Q: What does DFT (r2SCAN) give for Ta3WMo2 (Amm2) (-1.5% uniaxial strain along [010])?
A: The average volume per atom is 16.7 Å³ per atom.